1. trigonal V2TbK2RbO8 (P-3m1, no. 164), (0001) slab: r2SCAN (remark: 4f levels left out) ionization potential (IP) 6.2 eV
2. rhombohedral Pt3Ca2O8 (R-3m, no. 166), (0001) slab: r2SCAN ionization potential (IP) 3.0 eV
3. osarsite (OsAsS), (010) slab: r2SCAN ionization potential (IP) 5.1 eV
4. orthorhombic HgAg2GeO4 (Fmm2, no. 42), (100) slab: r2SCAN ionization potential (IP) 6.2 eV
5. monoclinic Sc2CaSe4 (P2/m, no. 10), (111) slab: r2SCAN ionization potential (IP) 5.5 eV
6. monoclinic NaSnO5As (C2/c, no. 15), (100) slab: r2SCAN+rVV10 ionization potential (IP) 7.4 eV
7. inverse spinel diiron nickel tetraoxide (Imma, no. 74), (110) slab: r2SCAN+U ionization potential (IP) 5.6 eV
8. monoclinic Cd2Ge2AsP3 (C2, no. 5), (30-1) slab: r2SCAN ionization potential (IP) 5.3 eV
9. β-cadmium indium selenide (I-4, no. 82), (100) slab: r2SCAN+rVV10 ionization potential (IP) 6.1 eV
10. Sr2(O2)F2 (C2/m), (20-1) surface: r2SCAN ionization potential (IP) 5.2 eV
11. hexagonal disodium carbonate (P6_3/mmc, no. 194), (10-11) slab: r2SCAN+rVV10 ionization potential (IP) 4.8 eV
12. HfTi3O8 (P2/c), (011) surface: r2SCAN ionization potential (IP) 7.7 eV
13. monoclinic NbFeTe3 (P2_1/m, no. 11), (100) slab: r2SCAN ionization potential (IP) 4.9 eV
14. Rb2CdSnTe4 (I-42m), (110) surface: r2SCAN+rVV10 ionization potential (IP) 3.4 eV
15. delafossite CuSmO2, (01-12) slab: r2SCAN (remark: 4f levels left out) ionization potential (IP) 4.5 eV
16. tetragonal SnGa2MgAs4 (I-42m, no. 121), (102) slab: r2SCAN ionization potential (IP) 5.2 eV